Calculated properties

Q: What does HISS give for a H–As defect pair (H_i–As_C) in cubic diamond (carbon) (total magnetization (μB): 1 for q = +1, 0 for q = 0, metastable minimum for q = 0) (remark: the pair isn't bound at some charges; such values missed their lab check)?
A: The emission FWHM at 0 K for electron capture in charge state +1 is 0.40 eV and the emission bandwidth at 0 K for hole capture by a center of charge 0 is 0.31 eV.

Q: What does PBEsol (partly with r²SCAN force constants) + T-matrix and Boltzmann transport give for the Fe interstitial (Fe_i) in rhombohedral indium gallium zinc oxide [R3m] (ordered configuration, +3 charge state, 5 unpaired spins, carrier scattering excluded, defect density 1e20 cm⁻³) (remark: the same calculation in r2SCAN missed its lab check on dopants that give free carriers; the defect's scattering is probably a little low; leaves out scattering by the defect's spin or reorientation; the real, disordered material conducts heat much less well)?
A: The average inverse relaxation time for phonon-defect scattering at 0.5 THz is 0.086 ns⁻¹.

Q: What does r²SCAN+rVV10//rev-vdW-DF2 give for the reaction CH3CCH3* → CH3CCH2* + H* on Al-terminated Ni2Al3(10-11) (remark: the same calculation in rev-vdW-DF2 missed its lab check)?
A: The activation barrier relative to the adsorbed reactant is 1.10 eV.

Q: What does RPBE on rescaled rev-vdW-DF2 geometries give for a single Mg-for-Ta substitution 3.7 Å deep in the N-terminated ε-TaN(10-11) slab (remark: the same calculation in rev-vdW-DF2 missed its lab check on pure metals)?
A: The E_sub (Mg replacing Ta, solid Mg and Ta as references) is 1.15 eV.

Q: What does RPBE//rev-vdW-DF2 give for Rh(acac)(cod) adsorbed on Rh(211) precovered with 11.2 H per nm² (1.78 nm² cell, acac: acetylacetonate, cod: 1,5-cyclooctadiene) (remark: the same calculation in rev-vdW-DF2 missed its lab check on clean surfaces)?
A: The ΔE_ads (negative for stable adsorption) is 1.37 eV and the E_ads − E_ads(clean surface), positive if weaker is 1.53 eV.

Task: estimate the HSE06 on r²SCAN geometries result for an O atom (bonded to 1 In and 2 Ga; 2.77 Å from the defect) at an O vacancy with one H 3.7 Å away (charge -1; as H on metal; the missing O was bonded to 1 In and 2 Ga; the metals nearest to the vacant site are In at 1.5 Å, In at 2.0 Å, In at 2.4 Å, In at 3.3 Å and Ga at 3.3 Å) in amorphous In-Ga mixed oxide with a molar In-to-Ga ratio of 1:1 (remark: such values missed their lab check; a learned potential made the glass; it may ionize in a larger cell; metals trap two of the electrons, and in HSE06 such forms are almost never as stable as charge +1).
Answer: ¹⁷O QCC (C_Q) 3.90 MHz

Q: What does PBEsol on HSE06 geometries give for a Mg–Mg defect pair (MgB–MgB) in h-boron nitride [P63/mmc] (at the measured lattice, charge -1, spin 1/2, about C1 symmetry, nucleus: Mg with 4 N at 1.92 to 2.27 Å, part of the defect, 1.92 Å from the atom with the most spin) (remark: this charge is never the stable one; the isotropic part lacks core polarization)?
A: The isotropic hyperfine constant a(²⁵Mg) is 2.22 MHz and the b(²⁵Mg) = (A∥ − a)/2 is -1.42 MHz.

Q: What does RPBE give for an ordered alloy with Al substituting for 1 of 16 Ge atoms in germanium [Fd-3m] (Ge15Al (F-43m), uncharged cell, pure shear stress on (111) along [11-2], other stresses zero)?
A: The shear force per unit deformed area at 1.4% shear strain is 0.39 GPa, the shear force per unit deformed area at 3.5% shear strain is 0.98 GPa, the shear force per unit deformed area at 7% shear strain is 1.90 GPa, the shear force per unit deformed area at 10.5% shear strain is 2.78 GPa, the shear force per unit deformed area at 14% shear strain is 3.53 GPa and the shear force per unit deformed area at 17.5% shear strain is 4.14 GPa.

Task: estimate the hybrid DFT (HSE06) result for oxygen interstitial close to the amorphous HfO2/amorphous InGa3Zn2O8 interface (interface 2, depth 0.0 Å (a-HfO2), coordinated by 2 O at charge +2 and by 2 Hf, 1 In, 1 Zn at charge -2) (remark: one site in one model; the defect moves or rebonds away from this site).
Answer: net spin moment, q = -2 0.00 μ_B, d_min of the O atom (bond to Zn, q = -2) 1.969 Å and intrinsic atomic orbital (IAO) partial charge of O in charge state -2 -0.93 e

Task: estimate the PBEsol on r²SCAN+rVV10 geometries result for a shorted capacitor of wurtzite Al0.67Sc0.33N (0001) between W(110) electrodes (8 cation planes thick, ordered alloy with zigzag chains of the rarer cation, bcc W strained to fit the film, abrupt single-domain model, with 1 N added for each outermost cation at its top interface, polarized away from the top interface) (remark: the same calculation in HSE06 missed its lab check; an electrode reconstructed).
Answer: electron injection barrier at the electrode from which the polarization points away 2.01 eV, EC − EF at the interface that the polarisation points towards 1.05 eV, EF − EV at the interface that the polarisation points away from 0.51 eV and Φp (P pointing toward the interface) 1.47 eV

Task: estimate the HSE06 ΔSCF result for an O atom (bonded to 1 Ge at 1.84 Å and 2 Al at 1.85 to 1.92 Å; 1.8 Å from the defect's centre; 1.5 Å into the amorphous Al2O3 from the interface) at a Ge dangling bond (backed by three Ge) (charge +1; 0.3 Å into the Ge from the interface) in a stack of Al2O3/Ge(001) interface (remark: atoms' shifts narrowly missed their lab check; one small model of the interface; includes a wider rearrangement of the stack).
Answer: O 1s core-level shift with respect to the mean binding energy in the interior of a-Al2O3 without the defect 0.17 eV

Q: What does DLPNO-CCSD(T)/CBS//B3LYP-D4 plus ωB97M-V/SMD solvation give for Si-Si bond cleavage in Si(SiH3)(OH)2-SiH3 (a cluster model of silicon) by F⁻ in aqueous solution (no extra explicit H2O, [etchant] = 1 M, associative mechanism) (remark: this method missed its lab check; with so few waters the barrier may be far off)?
A: The Gibbs free energy barrier at 25 °C (largest rise from the reactants or any preceding minimum) is 19.5 kJ mol⁻¹ and the log₁₀(k_TST/s⁻¹) per bond (25 °C, [etchant] = 1 M) is 9.4.

Task: estimate the RPBE on rescaled r²SCAN geometries result for a free-standing 1.21 nm diameter [100] nanowire of NbP [I41md] (24 atoms per repeat, as Nb12P12, in a competing spin state with moments of up to 0.83 μB that sum to 0.14 μB) (remark: functionals differ widely on its moments).
Answer: energy per 24-atom cell relative to the spin state with moments of up to 0.62 μB summing to 0.85 μB 0.007 eV

Task: estimate the r²SCAN with HSE06 band edges result for the F interstitial (F_i) in luzonite-type Ga3AlAs4 (chemically ordered alloy, elemental reservoirs (Δμi = 0 for all species)) (remark: a lower state may be missing; not checked against measurements).
Answer: formation energy with the Fermi level at midgap -2.79 eV and equilibrium charge state for a mid-gap Fermi level -1 e

Q: What does DFT (r2SCAN) give for C on Si's site near the interface of SiO2 on Si(001) (model 3) (1.4 Å into the amorphous SiO2 from interface 2, at a site bonded to 4 O, Fermi level at the VBM of Si, against graphite and Si) (remark: one site in one model; not checked against measurements)?
A: The formation energy (q = 0) is 7.66 eV and the formation energy (q = -1) is 9.67 eV.

Q: What does r²SCAN ΔSCF on HSE06 geometries give for an Al atom (bonded to 4 O at 1.80 to 1.98 Å and 1 Al at 2.71 Å; 1.5 Å from the defect's centre; 1.5 Å into the amorphous Al2O3 from the interface at the C face (000-1) of 4H-SiC) at an O vacancy (charge 0; 2.1 Å into the amorphous Al2O3 from the interface at the C face (000-1) of 4H-SiC) in a stack of Al2O3/4H-SiC(0001) (remark: atoms' shifts narrowly missed their lab check; one small model of the interface; the frozen core made Al's shifts 12% off in test molecules)?
A: The XPS binding-energy shift of Al 2p from the same atom's defect-free value is -0.97 eV.

Q: What does rev-vdW-DF2 on r²SCAN+rVV10 geometries give for lone strontium adatom on suspended monolayer 1H-WS2 with one oxygen dopant replacing an S atom of the upper face (remark: the same calculation in r2SCAN+rVV10 missed its lab check)?
A: The binding strength at the deepest site, measured from the isolated atom (positive if bound) is 1.60 eV, the relative energy of the permeation transition state (reference: isolated atom) is 6.97 eV, the energy at the most stable site relative to an adatom on the pristine sheet is -0.75 eV and the energy at the through-sheet saddle point with respect to an adatom on the defect-free sheet is 7.83 eV.

Q: What does r²SCAN+rVV10 give for Pca2₁ ZrO2 with La on 9.38% and V on 9.38% of the cation sites (zero stress, one Zr26La3V3O64 SQS supercell, best unconstrained minimum-energy path found for switching 32 f.u.) (remark: the polar phase is strongly distorted)?
A: The saddle-point volume per cation site is 34.94 Å^3 and the calculated band gap Eg (at the transition state) is 2.20 eV.

Task: estimate the DFT-PBEsol result for a single iridium adatom at the B-type step edge, with its triangular microfacet, on magnesium (0001) (remark: the same calculation in r2SCAN+rVV10 missed its lab check on metal adatoms; the adatom is metastable, as it's lower once it enters or rearranges the surface).
Answer: step-foot adsorption energy, E_ads = E(slab+atom) − E(slab) − E(atom) -7.468 eV

Q: What does DFT (r2SCAN) give for Zn segregant at the N-terminated Rh(111)/WC-type TaN(0001) coincidence interface (one impurity atom per 1.00 nm², near-coincidence match of 16:13 surface cells, in-plane rotation 13.9°, misfit accommodated by straining TaN 1.5% and 1.5%) (remark: not checked against measurements; an idealized interface, with no sites tried inside the TaN)?
A: The E_seg,min (from a bulk Rh substitutional site, negative if bound) is -0.45 eV.

Task: estimate the transition-state theory on PBEsol result for a single magnesium adatom at the B-type step edge, with its triangular microfacet, on hafnium (0001) (remark: the same calculation in r2SCAN+rVV10 missed its lab check on barriers; only a scale, as the barrier is under 3 kT).
Answer: adatom jump rate per path on the terrace at 250 °C 2.3e+11 s⁻¹ and adatom jump rate per path on the terrace at 400 °C 4.2e+11 s⁻¹

Q: What does ωB97M-V/SMD//B3LYP-D4 give for H2O2 oxidation of the Si–H bond in Si(OSiH3)2(SiH3)-H in water in the presence of HF (cluster model of native oxide on Si) (3 additional explicit waters, 1 M preassociated etchant, alternative (not the lowest) path, one-step oxidation) (remark: this method missed its lab check; probably too high, as this functional overestimates saddles with a long O-O bond)?
A: The Gibbs free energy barrier at 25 °C (largest rise from the reactants or any preceding minimum) is 153.3 kJ mol⁻¹.

Q: What does optB88-vdW//rev-vdW-DF2 give for MoCp2Cl2 adsorbed on Mo(110) precovered with 9.1 NH per nm² (simulation cell of 1.75 nm² in the surface plane) (remark: the same calculation in rev-vdW-DF2 missed its lab check on clean surfaces; the layer rearranges into a higher form than its reference, and a lower one may exist; an adsorbed state may be short-lived; it may split as it lands; the layer has a lower arrangement that the search missed; it binds differently on the clean surface)?
A: The E_ads − E_ads(clean surface), positive if weaker is 1.43 eV.

Task: estimate the DFT (r2SCAN) result for a Zn atom (with a share of the trapped electrons; neighbours O at 1.93, 2.04 and 2.06 Å; nearest metal Ga at 2.53 Å; 1.64 Å from the defect) at an O vacancy (charge 0; the missing O was bonded to 1 Ga and 3 Zn; nearest metals Ga at 1.6 Å, Zn at 1.6 Å, Zn at 2.1 Å, Zn at 2.4 Å and Ga at 3.4 Å) in amorphous In-Ga-Zn oxide (In:Ga:Zn = 1:3:6) (remark: such values missed their lab check; a learned potential made the glass).
Answer: ⁶⁷Zn quadrupole coupling constant (C_Q) 8.9 MHz and EFG asymmetry parameter η 0.78

Task: estimate the DFT (r2SCAN) result for an In atom (bonded to 6 O; 3.78 Å from the defect) at an O vacancy holding two H (charge 0; as two H on metals; the missing O was bonded to 2 In and 2 Zn; nearest metals Zn at 1.9 Å, In at 2.4 Å, Zn at 2.6 Å, In at 2.8 Å and Zn at 3.0 Å) in amorphous In-Zn mixed oxide with a molar In-to-Zn ratio of 1:2 (remark: not checked against measurements; a learned potential made the glass; with the core hole its sign may differ).
Answer: In 1s XPS binding energy shift (initial-state approximation) referenced to the mean of all In sites in the defect-free film 0.02 eV and initial-state In 1s core-level binding energy shift relative to the same atom in the defect-free structure 0.05 eV

Q: What does ωB97M-V//r²SCAN+rVV10 with a CCSD(T) cluster correction give for the etch step (*O)3SiF + HF(g) → (*O)2SiF2 + *OH (HF breaking the Si-O back bond) on a-SiO2 with 4.1 OH/nm² (one Si at the site coordinated before the step to F at 1.59 Å and O at 1.60, 1.63 and 1.63 Å, 1.45 nm² simulation cell) (remark: not checked against measurements; one patch of a glass that a learned potential made; one site of one small amorphous model; the reference surface relaxed to a lower form; the surface is metastable, as it has a lower form)?
A: The adsorption energy of the reactant in the initial state, negative when bound is -0.61 eV.

Q: What does ωB97M-V/C-PCM//B3LYP-D4 give for the conversion of H2O and Se(GeH3)(GeH2OH) to SeH(GeH3) and GeH2(OH)2 in an aqueous medium (undissociated solutes at 1 mol L⁻¹ in pure water, no explicit solvent molecules) (remark: checked against only a few measurements)?
A: The Gibbs free energy of reaction at 25 °C is 14.6 kJ mol⁻¹.

Task: estimate the hybrid DFT (HSE06) result for a Cu substitutional on Y (CuY) in cubic yttrium oxide (charge +2, spin 1, on the Y site with 6 O at a mean 2.28 Å, about C1 symmetry, nucleus: O with 1 Cu at 1.89 Å and 3 Y at 2.35 to 2.77 Å, 3.0 Å from the atom with the most spin) (remark: a lower, rearranged state exists).
Answer: ¹⁷O HFC principal value Aii (lowest in magnitude) 0.62 MHz, intermediate-magnitude principal value of the ¹⁷O hyperfine tensor 0.93 MHz, principal component of A(¹⁷O) with the largest absolute value -9.05 MHz and A_iso^core(¹⁷O) 2.83 MHz

Q: What does hybrid DFT (HSE06) give for As on N's site next to Li on Ga's site in wurtzite GaN [P63mc] (charge -1, spin 1/2, about C3v symmetry, nucleus: Li with 3 N at 1.96 Å, 1 As at 2.39 Å and 3 Ga at 2.64 Å, part of the defect, 2.39 Å from the atom with the most spin)?
A: The ⁷Li A-tensor eigenvalue with the smallest absolute value is -0.19 MHz, the intermediate-magnitude principal component of the ⁷Li HFC tensor is -6.55 MHz and the largest-magnitude principal component of the ⁷Li HFC tensor is -6.55 MHz.

Q: What does DFT (r2SCAN) give for a Zn atom (bonded to 4 O; 3.09 Å from the defect) at an O vacancy (charge +2; the missing O was bonded to 2 In and 2 Zn; nearest metals In at 2.3 Å, In at 2.6 Å, Zn at 2.7 Å, Zn at 3.0 Å and Zn at 3.1 Å) in amorphous In-Ga-Zn oxide (In:Ga:Zn = 2:1:3) (remark: such values missed their lab check; a learned potential made the glass)?
A: The ⁶⁷Zn quadrupole coupling constant (C_Q) is 16.6 MHz and the EFG asymmetry parameter η is 0.57.

Q: What does DD-RSH-CAM give for an Er substitutional on Zn (ErZn) in tetragonal MgZnSe2 [P-4m2] (chemically ordered alloy) (remark: a further charge may be stable; this method missed its lab check)?
A: The lowest thermodynamically stable charge state is -1 e.

Q: What does DFT (r2SCAN) give for a free-standing 0.45 nm diameter [100] nanowire of PdSi [Pnma] (6 atoms per repeat, as Pd3Si3) (remark: this method missed its lab check on elements' work functions; partly reconstructed from the ideal cut; counted from a Fermi level inside its gap)?
A: The work function is 4.36 eV.